Simulation summary

Calculations on C10H18FN7STe (P-1, No. 2) with r2SCAN+rVV10 yield a 2p-projected electron count per F site in the occupied bands of 5.7 and a mean energy of the filled fluorine 2p states measured from the valence band edge of -2.59 eV.
Calculations on La3VO6 (Cmc21, No. 36) with r2SCAN+U yield a 5d-projected electron count per La site in the occupied bands of 1.1, a mean energy of the filled lanthanum 5d states measured from the valence band edge of -4.41 eV, a 4f-projected electron count per La site in the occupied bands of 0.2, a mean energy of the filled lanthanum 4f states measured from the valence band edge of -3.51 eV, a 3d-projected electron count per V site in the occupied bands of 3.2 and a mean energy of the filled vanadium 3d states measured from the valence band edge of -2.54 eV.
With r2SCAN, we obtain for HfNi2Zn (P63/mmc, No. 194) a 5d-projected electron count per Hf site in the occupied bands of 3.3, an occupied Hf 5d band centre relative to E_F of -2.63 eV, a 3d-projected electron count per Ni site in the occupied bands of 8.9, an occupied Ni 3d band centre relative to E_F of -2.09 eV, a 3d-projected electron count per Zn site in the occupied bands of 9.9 and an occupied Zn 3d band centre relative to E_F of -7.36 eV.
With r2SCAN, we obtain for Fe5Co3 (Immm, No. 71) a 3d-projected electron count per Fe site in the occupied bands of 6.7, an occupied Fe 3d band centre relative to E_F of -3.07 eV, a 3d-projected electron count per Co site in the occupied bands of 7.8 and an occupied Co 3d band centre relative to E_F of -2.86 eV.
Calculations on Ho4GaSbS9 (Aea2, No. 41) with r2SCAN yield a 5d-projected electron count per Ho site in the occupied bands of 1.8, a 4s-projected electron count per Ga site in the occupied bands of 0.9, a mean energy of the filled gallium 4s states measured from the valence band edge of -7.56 eV, a 4p-projected electron count per Ga site in the occupied bands of 1.7, a 5s-projected electron count per Sb site in the occupied bands of 1.8 and a mean energy of the filled antimony 5s states measured from the valence band edge of -7.95 eV.
Calculations on CdIr2Se4 (Fd-3m, No. 227) with r2SCAN yield a 4d-projected electron count per Cd site in the occupied bands of 10, a mean energy of the filled cadmium 4d states measured from the valence band edge of -8.77 eV, a 5d-projected electron count per Ir site in the occupied bands of 7.7, a mean energy of the filled iridium 5d states measured from the valence band edge of -2.42 eV, a 4p-projected electron count per Se site in the occupied bands of 4.5 and a mean energy of the filled selenium 4p states measured from the valence band edge of -3.66 eV.
Calculations on Ba6PN2I3 (C2/m, No. 12) with r2SCAN+rVV10 yield a 5p-projected electron count per Ba site in the occupied bands of 6.0, a mean energy of the filled barium 5p states measured from the valence band edge of -12.73 eV, a 3p-projected electron count per P site in the occupied bands of 4.8, a mean energy of the filled phosphorus 3p states measured from the valence band edge of -0.56 eV, a 2p-projected electron count per N site in the occupied bands of 4.8 and a mean energy of the filled nitrogen 2p states measured from the valence band edge of -0.41 eV.
With r2SCAN, we obtain for Ca5Ga2Al3Sn (P-6m2, No. 187) a 4s-projected electron count per Ga site in the occupied bands of 1.4, an occupied Ga 4s band centre relative to E_F of -5.79 eV, a 4p-projected electron count per Ga site in the occupied bands of 3.0, an occupied Ga 4p band centre relative to E_F of -2.03 eV, a 3p-projected electron count per Al site in the occupied bands of 2.5 and an occupied Al 3p band centre relative to E_F of -3.16 eV.